Computed values

When an In atom (bonded to 5 O; 3.73 Å from the defect) at an O vacancy holding two H (charge +2; as one H on metal and a hydroxyl; the missing O was bonded to 2 In, 1 Ga and 1 Zn; nearest metals Zn at 2.0 Å, In at 2.2 Å, In at 2.3 Å, Ga at 2.5 Å and In at 3.4 Å) in amorphous In-Ga-Zn oxide (In:Ga:Zn = 1:2:1) is calculated with HSE06 on r2SCAN geometries (remark: such values missed their lab check, which had only other elements; a learned potential made the glass), the quadrupole coupling C_Q of ¹¹⁵In is 434 MHz.
We ran r2SCAN on an In atom (bonded to 5 O; 3.37 Å from the defect) at interstitial H (charge -1; as H on metal; nearest metals Ga at 1.6 Å, Zn at 2.7 Å, Ga at 3.1 Å, Ga at 3.2 Å and Zn at 3.3 Å) in In-Ga-Zn oxide (amorphous, 1:4:1 metal atomic ratio) (remark: such values missed their lab check, which had only other elements; a learned potential made the glass; usually not the lowest form at this charge) and found that its quadrupole coupling C_Q of ¹¹⁵In is 235 MHz and its field-gradient asymmetry η is 0.73.
When an In atom (bonded to 5 O at 2.08 to 2.17 Å) in amorphous In-Ga oxide (In:Ga = 3:1) (defect-free, quenched sample 6) is calculated with LAK on r2SCAN geometries (remark: such values missed their lab check, which had only other elements; a learned potential made the glass), the quadrupole coupling C_Q of ¹¹⁵In is 246 MHz.
We ran LAK on r2SCAN geometries on an In atom (bonded to 5 O; to 6 O without the defect; 3.78 Å from the defect) at an O vacancy holding one H (charge +1; as H on metal; the missing O was bonded to 1 In and 2 Zn; nearest metals Zn at 1.8 Å, Zn at 1.9 Å, In at 2.4 Å, In at 3.4 Å and Zn at 3.5 Å) in a-InZnO (In:Zn = 1:1) (remark: such values missed their lab check, which had only other elements; a learned potential made the glass) and found that its quadrupole coupling C_Q of ¹¹⁵In is 174 MHz.
We ran LAK on r2SCAN geometries on an In atom (bonded to 6 O at 2.06 to 2.34 Å) in amorphous In-Ga oxide (In:Ga = 2:1) (defect-free, quenched sample 7) (remark: such values missed their lab check, which had only other elements; a learned potential made the glass) and found that its quadrupole coupling C_Q of ¹¹⁵In is -315 MHz.
When an In atom (bonded to 5 O and 1 H; to 6 O without the defect; 1.92 Å from the defect) at an O vacancy holding two H (charge 0; as two H on metals; the missing O was bonded to 1 In and 2 Ga; nearest metals Ga at 2.0 Å, Ga at 2.2 Å, In at 2.3 Å, Ga at 2.8 Å and Ga at 3.5 Å) in a-InGaO (In:Ga = 1:2) is calculated with r2SCAN (remark: such values missed their lab check, which had only other elements; a learned potential made the glass; the sign means little, as η is near 1), the quadrupole coupling C_Q of ¹¹⁵In is -179 MHz and the field-gradient asymmetry η is 0.91.
We ran LAK on r2SCAN geometries on an In atom (bonded to 5 O; to 6 O without the defect; 2.47 Å from the defect) at an O vacancy holding one H (charge -1; as H on metal; the missing O was bonded to 2 In and 2 Zn; nearest metals Zn at 1.5 Å, In at 1.7 Å, Zn at 2.1 Å, In at 2.5 Å and In at 3.5 Å) in In-Ga-Zn oxide (amorphous, 2:1:3 metal atomic ratio) (remark: such values missed their lab check, which had only other elements; a learned potential made the glass; it may ionize in a larger cell; metals trap two of the electrons, and in HSE06 such forms are almost never as stable as charge +1) and found that its quadrupole coupling C_Q of ¹¹⁵In is 189 MHz.
When an In atom (bonded to 6 O; 2.48 Å from the defect) at an O vacancy (charge +2; the missing O was bonded to 3 In and 1 Zn; nearest metals In at 2.3 Å, In at 2.3 Å, Zn at 2.5 Å, In at 2.5 Å and Ga at 3.4 Å) in amorphous In-Ga-Zn oxide (In:Ga:Zn = 3:2:1) is calculated with HSE06 on r2SCAN geometries (remark: such values missed their lab check, which had only other elements; a learned potential made the glass; includes a lasting rearrangement of the glass), the quadrupole coupling C_Q of ¹¹⁵In is 269 MHz.
We ran HSE06 on r2SCAN geometries on an In atom (bonded to 6 O; 3.60 Å from the defect) at an O vacancy (charge 0; the missing O was bonded to 1 In and 2 Ga; nearest metals Ga at 1.1 Å, Ga at 1.7 Å, In at 2.6 Å, In at 3.0 Å and Zn at 3.3 Å) in amorphous In-Ga-Zn oxide (In:Ga:Zn = 2:1:1) (remark: such values missed their lab check, which had only other elements; a learned potential made the glass) and found that its quadrupole coupling C_Q of ¹¹⁵In is -177 MHz.
When an In atom (bonded to 4 O; to 5 O without the defect; 2.57 Å from the defect) at an O vacancy holding one H (charge +1; as H on metal; the missing O was bonded to 4 In; nearest metals In at 2.1 Å, In at 2.2 Å, In at 2.6 Å, In at 2.6 Å and In at 3.7 Å) in In-Ga-Zn oxide (amorphous, 3:1:1 metal atomic ratio) is calculated with r2SCAN (remark: such values missed their lab check, which had only other elements; a learned potential made the glass), the quadrupole coupling C_Q of ¹¹⁵In is 278 MHz and the field-gradient asymmetry η is 0.78.
When an In atom (bonded to 6 O; 2.75 Å from the defect) at an O vacancy (charge +2; the missing O was bonded to 3 In; nearest metals In at 2.3 Å, In at 2.5 Å, In at 2.8 Å, In at 3.0 Å and In at 3.1 Å) in In-Ga-Zn oxide (amorphous, 4:1:1 metal atomic ratio) is calculated with LAK on r2SCAN geometries (remark: such values missed their lab check, which had only other elements; a learned potential made the glass), the quadrupole coupling C_Q of ¹¹⁵In is -439 MHz.
We ran LAK on r2SCAN geometries on an In atom (bonded to 5 O at 2.07 to 2.23 Å) (the higher in coupling of 2 such) in a-InZnO (In:Zn = 2:1) (sample 5, generated by quenching, no defect introduced) (remark: such values missed their lab check, which had only other elements; a learned potential made the glass) and found that its quadrupole coupling C_Q of ¹¹⁵In is -201 MHz.
We ran r2SCAN on an In atom (bonded to 4 O; to 5 O without the defect; 3.52 Å from the defect) at two interstitial H from a split H2 (charge 0; as one H on metal and a hydroxyl; the metals nearest to either H are Zn at 1.7 Å, Zn at 1.8 Å, In at 2.7 Å, Zn at 2.7 Å and Zn at 2.7 Å) in amorphous In-Ga-Zn oxide (In:Ga:Zn = 5:1:6) (remark: such values missed their lab check, which had only other elements; a learned potential made the glass) and found that its quadrupole coupling C_Q of ¹¹⁵In is -102 MHz and its field-gradient asymmetry η is 0.60.
When an In atom (bonded to 5 O at 2.07 to 2.29 Å) in amorphous In-Ga oxide (In:Ga = 1:5) (defect-free, quenched sample 6) is calculated with r2SCAN with semicore states (remark: such values missed their lab check, which had only other elements; a learned potential made the glass), the quadrupole coupling C_Q of ¹¹⁵In is -316 MHz.
We ran LAK on r2SCAN geometries on an In atom (bonded to 6 O at 2.10 to 2.29 Å) in In-Ga-Zn oxide (amorphous, 1:1:2 metal atomic ratio) (sample 8, generated by quenching, no defect introduced) (remark: such values missed their lab check, which had only other elements; a learned potential made the glass) and found that its quadrupole coupling C_Q of ¹¹⁵In is -152 MHz.
We ran r2SCAN on an In atom (bonded to 6 O; 3.89 Å from the defect) at an O vacancy holding one H (charge +1; as H on metal; the missing O was bonded to 2 In and 2 Zn; nearest metals Zn at 1.9 Å, Zn at 2.0 Å, In at 2.2 Å, In at 2.4 Å and Ga at 3.3 Å) in In-Ga-Zn oxide (amorphous, 5:1:3 metal atomic ratio) (remark: such values missed their lab check, which had only other elements; a learned potential made the glass) and found that its quadrupole coupling C_Q of ¹¹⁵In is 102 MHz and its field-gradient asymmetry η is 0.49.
We ran r2SCAN on an In atom (bonded to 5 O; 1.98 Å from the defect) at an O vacancy holding one H (charge +1; as H on metal; the missing O was bonded to 3 In; nearest metals In at 1.9 Å, In at 2.0 Å, In at 2.1 Å, Zn at 3.5 Å and In at 3.5 Å) in a-InZnO (In:Zn = 5:1) (remark: such values missed their lab check, which had only other elements; a learned potential made the glass; the sign means little, as η is near 1) and found that its quadrupole coupling C_Q of ¹¹⁵In is -321 MHz and its field-gradient asymmetry η is 0.97.
When an In atom (bonded to 6 O; 3.52 Å from the defect) at an O vacancy with one H 2.5 Å away (charge -1; as H on metal; the missing O was bonded to 3 In; the metals nearest to the vacant site are In at 1.6 Å, In at 1.9 Å, In at 2.2 Å, Ga at 3.2 Å and In at 3.5 Å) in a-InGaO (In:Ga = 1:1) is calculated with HSE06 on r2SCAN geometries (remark: such values missed their lab check, which had only other elements; a learned potential made the glass; metals trap two of the electrons, and in HSE06 such forms are almost never as stable as charge +1), the quadrupole coupling C_Q of ¹¹⁵In is -391 MHz.
When an In atom (with a share of the trapped electrons; neighbours O at 2.09, 2.20, 2.31 and 2.32 Å; nearest metal In at 2.89 Å; 2.71 Å from the defect) at interstitial H (charge -1; as a hydroxyl; nearest metals Ga at 2.5 Å, In at 2.7 Å, In at 2.9 Å, In at 2.9 Å and In at 2.9 Å) in In-Ga-Zn oxide (amorphous, 10:1:1 metal atomic ratio) is calculated with r2SCAN (remark: such values missed their lab check, which had only other elements; a learned potential made the glass; metals trap two of the electrons, and in HSE06 such forms are almost never as stable as charge +1), the quadrupole coupling C_Q of ¹¹⁵In is -382 MHz and the field-gradient asymmetry η is 0.19.
When an In atom (bonded to 5 O; 3.26 Å from the defect) at an O vacancy (charge +2; the missing O was bonded to 1 In and 3 Zn; nearest metals Zn at 2.1 Å, Zn at 2.1 Å, In at 2.5 Å, Zn at 2.8 Å and In at 3.3 Å) in amorphous In-Zn oxide (In:Zn = 1:3) is calculated with HSE06 on r2SCAN geometries (remark: such values missed their lab check, which had only other elements; a learned potential made the glass), the quadrupole coupling C_Q of ¹¹⁵In is -94 MHz.
When an In atom (bonded to 4 O and 1 H; to 5 O without the defect; 1.86 Å from the defect) at an O vacancy with one H 2.9 Å away (charge -1; as H on metal; the missing O was bonded to 1 In and 3 Zn; the metals nearest to the vacant site are Zn at 1.5 Å, Zn at 1.6 Å, Zn at 1.9 Å, In at 2.7 Å and In at 2.9 Å) in a-InZnO (In:Zn = 1:2) is calculated with LAK on r2SCAN geometries (remark: such values missed their lab check, which had only other elements; a learned potential made the glass; metals trap two of the electrons, and in HSE06 such forms are almost never as stable as charge +1), the quadrupole coupling C_Q of ¹¹⁵In is 228 MHz.
When an In atom (bonded to 5 O at 2.06 to 2.23 Å) in In-Ga-Zn oxide (amorphous, 2:1:2 metal atomic ratio) (sample 6, generated by quenching, no defect introduced) is calculated with LAK on r2SCAN geometries (remark: such values missed their lab check, which had only other elements; a learned potential made the glass), the quadrupole coupling C_Q of ¹¹⁵In is -249 MHz.
When an In atom (bonded to 6 O; 3.45 Å from the defect) at interstitial H (charge -1; as a hydroxyl; nearest metals In at 2.5 Å, In at 2.6 Å, In at 2.8 Å, In at 2.9 Å and In at 3.3 Å) in In₂O₃ in the amorphous state is calculated with HSE06 on r2SCAN geometries (remark: such values missed their lab check, which had only other elements; a learned potential made the glass; it may ionize in a larger cell; metals trap two of the electrons, and in HSE06 such forms are almost never as stable as charge +1), the quadrupole coupling C_Q of ¹¹⁵In is -238 MHz.
When an In atom (bonded to 5 O; 3.24 Å from the defect) at an O vacancy with one H 2.1 Å away (charge -1; as H on metal; the missing O was bonded to 1 Ga and 3 Zn; the metals nearest to the vacant site are Ga at 1.7 Å, Zn at 1.8 Å, Zn at 2.0 Å, Zn at 2.6 Å and Zn at 2.7 Å) in amorphous InGaZnO₄ cooled from the melt at 270 K/ps is calculated with LAK on r2SCAN geometries (remark: such values missed their lab check, which had only other elements; a learned potential made the glass; it may ionize in a larger cell; metals trap two of the electrons, and in HSE06 such forms are almost never as stable as charge +1; includes a lasting rearrangement of the glass), the quadrupole coupling C_Q of ¹¹⁵In is -140 MHz.
When an In atom (bonded to 6 O at 2.13 to 2.33 Å) in a-InZnO (In:Zn = 1:5) (sample 6, generated by quenching, no defect introduced) is calculated with LAK on r2SCAN geometries (remark: such values missed their lab check, which had only other elements; a learned potential made the glass), the quadrupole coupling C_Q of ¹¹⁵In is -164 MHz.
When an In atom (bonded to 6 O; 3.82 Å from the defect) at an O vacancy (charge 0; the missing O was bonded to 1 In and 2 Zn; nearest metals Zn at 1.7 Å, Zn at 1.8 Å, In at 1.8 Å, In at 3.2 Å and Ga at 3.5 Å) in In-Ga-Zn oxide (amorphous, 3:1:2 metal atomic ratio) is calculated with LAK on r2SCAN geometries (remark: such values missed their lab check, which had only other elements; a learned potential made the glass), the quadrupole coupling C_Q of ¹¹⁵In is -246 MHz.
We ran LAK on r2SCAN geometries on an In atom (bonded to 6 O; 3.84 Å from the defect) at an O vacancy with one H 3.0 Å away (charge -1; as H on metal; the missing O was bonded to 1 In and 2 Zn; the metals nearest to the vacant site are In at 1.5 Å, Zn at 1.7 Å, Zn at 2.6 Å, Ga at 3.1 Å and Zn at 3.1 Å) in amorphous In-Ga-Zn oxide (In:Ga:Zn = 1:1:4) (remark: such values missed their lab check, which had only other elements; a learned potential made the glass; metals trap two of the electrons, and in HSE06 such forms are almost never as stable as charge +1) and found that its quadrupole coupling C_Q of ¹¹⁵In is 100 MHz.